the reaction SiH3SiH2* → SiH3* + SiH2* on Ru(0001) by rev-vdW-DF2 (remark: this method missed its lab check; an adsorbate has partly split) -> activation energy (E_a) relative to the adsorbed reactant state 0.30 eV
dissociation of adsorbed Al(CH3)I2 into adsorbed Al(CH3)I and I on Mo(111) by r2SCAN+rVV10//rev-vdW-DF2 (remark: the same calculation in rev-vdW-DF2 missed its lab check) -> activation energy (E_a) relative to the adsorbed reactant state 0.09 eV, transition-state energy relative to the gas-phase reactant -4.43 eV